Computed values

tetragonal Li₂BaSiS₄ (I4̄2m, no. 121), evaluated at temperature T = 600 K by r2SCAN => lattice thermal conductivity 1.6 W/(m K), isotopically pure lattice thermal conductivity 1.6 W/(m K), lattice thermal conductivity in 100 nm grains 1.3 W/(m K), lattice thermal diffusivity 0.88 mm²/s, isochoric heat capacity 1.81 MJ/(m³ K), heat capacity weighted anharmonic linewidth percent of frequency 6.7
monoclinic BaSrAs₄ (Pm, no. 6), evaluated at temperature T = 600 K by r2SCAN+rVV10 (remark: metallic, and in good metals electrons carry most of the heat; the lattice part leaves out scattering by electrons, so may be too high) => lattice thermal conductivity 1.3 W/(m K), isotopically pure lattice thermal conductivity 1.3 W/(m K), lattice thermal conductivity in 100 nm grains 1.1 W/(m K), lattice thermal diffusivity 0.83 mm²/s, isochoric heat capacity 1.52 MJ/(m³ K), heat capacity weighted anharmonic linewidth percent of frequency 4.3
monoclinic Mg₂HgSe₃ (Cc, no. 9), evaluated at temperature T = 300 K by r2SCAN+rVV10 => lattice thermal conductivity (a) 1.2 W/(m K), lattice thermal conductivity (b) 0.96 W/(m K), lattice thermal conductivity (c) 1.3 W/(m K)
orthorhombic MgSnN₂, evaluated at temperature T = 600 K by r2SCAN => lattice thermal conductivity 20 W/(m K), isotopically pure lattice thermal conductivity 21 W/(m K), lattice thermal conductivity in 100 nm grains 8.7 W/(m K), lattice thermal diffusivity 7.4 mm²/s, isochoric heat capacity 2.72 MJ/(m³ K), heat capacity weighted anharmonic linewidth percent of frequency 0.92
Ba2Ca(BO3)2 (C2/m), at 300 K by r2SCAN => lattice thermal conductivity (a) 3.2 W/(m K), lattice thermal conductivity (b) 2.5 W/(m K), lattice thermal conductivity (c) 2.2 W/(m K)
tetragonal CaZnSi₂N₄ (I4̄, no. 82), evaluated at temperature T = 600 K by r2SCAN => lattice thermal conductivity 4.4 W/(m K), isotopically pure lattice thermal conductivity 4.4 W/(m K), lattice thermal conductivity in 100 nm grains 3.4 W/(m K), lattice thermal diffusivity 1.4 mm²/s, isochoric heat capacity 3.23 MJ/(m³ K), heat capacity weighted anharmonic linewidth percent of frequency 3.6
BaSrSi (Pnma), at 600 K by r2SCAN => lattice thermal conductivity (a) 0.68 W/(m K), lattice thermal conductivity (b) 0.72 W/(m K), lattice thermal conductivity (c) 0.62 W/(m K)
triclinic Cu₃(PO₄)₂ (P1̄, no. 2), evaluated at temperature T = 300 K by r2SCAN => lattice thermal conductivity (a) 6.6 W/(m K), lattice thermal conductivity (b) 3.5 W/(m K), lattice thermal conductivity (c) 6.4 W/(m K)